DFT results

Ru substituting for Ag (site 2 of 2) in Ag2ZnSiO4 (space group Pc) (25% Ru) was studied in MGGAC, where its net spin magnetic moment per cell equals 3 Bohr magnetons and its maximum spin magnetic moment on a single atom equals 2.758 Bohr magnetons.
Within r²SCAN, substitutional Sb (Sb_{Fe}) in austenite (iron) (substituted fraction x = 1/27) is found to have a lattice constant a of 3.676 Å, an average distance from the dopant site to its 12 nearest neighbors of 2.637 Å and a relative variation of the volume per atom of 1.862 %.
Bi substituting for Sn in Zr5BSn3 (space group P63/mcm) (1 in 12) was studied in GGA-PBEsol, where its substitution energy equals 0.33 eV.
C-site Bi (Bi_{C}) in CuBC4N4 (copper(I) tetracyanoborate) (space group No. 215) (substituted fraction x = 1/16) was studied in GGA-PBEsol (remark: doubtful), where its net spin magnetic moment per cell equals 0.333 Bohr magnetons and its maximum spin magnetic moment on a single atom equals 0.047 Bohr magnetons.
Neutral antisite Ir on the Zn sublattice (Ir_{Zn}) (next to 4 Ir and 6 Zn) in SrIr4Zn8 (space group No. 12) (simulation box of 26 atoms) was studied in HSE, where its average DOS within approximately ±0.4 eV of the Fermi level equals 0.318 states/eV per atom.
The (101) surface of Sc3Rh2Al (space group No. 123) (12.3 Å thick film) was studied in HISS+SOC (remark: doubtful), where its average DOS within approximately ±0.2 eV of the Fermi level equals 0.422 states/eV per atom.
Sn-site Bi (Bi_{Sn}) in MgGa2SnN4 (space group No. 121) (substituted fraction x = 1/4) was studied in GGA-PBEsol (remark: doubtful), where its substitution energy equals 2.63 eV.
Within GGA-PBEsol, PdBiTe (space group P213) is found to have an average DOS within approximately ±0.4 eV of the Fermi level of 0.443 states/eV per atom.
Within GGA-PBEsol, the (100) surface of PdAg5 (space group Cmmm) (8.1 Å film) is found to have a surface energy γ of 1.23 J/m².
Within SG4, the (110) surface of AgBiSF2 (space group Cmcm) (11.0 Å film) is found to have an ionization potential (IP) of 5.87 eV.
The (101) surface of CaAg4Zn2 (space group No. 139) (12.5 Å thick film) was studied in r²SCAN, where its mean nearest-neighbour distance equals 2.735 Å, its film thickness measured between the outermost atomic centers equals 10.90 Å and its separation of the closest pair of atoms equals 2.621 Å.
Zr substituting for Ag in AgGaTe2 (space group I-42d) (1 in 8) was studied in r²SCAN+rVV10 (remark: doubtful: the moment doesn't fit the electron count, so bands are partly filled on this k-mesh), where its net spin magnetic moment per cell equals 1.814 Bohr magnetons and its maximum spin magnetic moment on a single atom equals 0.918 Bohr magnetons.